Simulation summary

Within transition-state theory on r²SCAN+rVV10 (no better than guessing on published processes), the initial uptake of tricarbonyl(2,3-dimethylbutadiene)ruthenium with no inhibitor on TiN(111), with a full layer of F in the places of the next N versus methylated amorphous SiO2 (a model of SiOCH), with 2.8 Si-CH3 and 1.4 OH per nm² (at 10 Pa precursor) (remark: this method missed its lab check on sticking probabilities; first steps on ideal surfaces, not a film's selectivity; one patch of a glass that a learned potential made; the slab may have a lower form; this approach missed its lab check on selectivity; uptake on F-covered TiN may be too high; uptake on SiOCH may be too low) is found to have a log10 of the uptake rate on F-covered TiN over that on SiOCH (150 °C) of -5.7.